Computed values

C on the Al site (CAl) in alpha-aluminum(III) oxide (R-3c) (charge 0, spin 1/2, about C3 symmetry, nucleus: Al with 6 O at 1.86 to 1.96 Å, 5.72 Å from the atom with the most spin, mean of 3 alike) was studied in HSE (remark: the isotropic part lacks core polarization), where its principal ²⁷Al hyperfine value (smallest in size) equals 1.86 MHz, its principal ²⁷Al hyperfine value (middle in size) equals 1.87 MHz and its principal ²⁷Al hyperfine value (largest in size) equals 2.50 MHz.